DFT results

formula; symmetry; system; theory; remark; result
RbK2B2Ta3O12; #38; -; LDA; doubtful: it includes the strain energy of another functional's geometry; ΔH_f -3.0 eV/atom
B31 nickel monosilicide; -; (100) face, 10.2-Å-thick slab; PBEsol; -; "nearest-neighbor distance averaged over all atoms 2.264 Å; film thickness (nucleus to nucleus) 9.200 Å; min. internuclear distance 2.227 Å"
ZrPtSi2; Pmn21; -; PBE; -; minimum optical phonon frequency ω_min at the Γ point (imaginary modes negative) 78.88 cm^-1
SrCu2N2; #10; -; PBEsol; -; "electronic DOS in a window of about ±0.2 eV centered on the Fermi energy 0.695 states/eV per atom; G_VRH 53.20 GPa; VRH Young's modulus 133.9 GPa"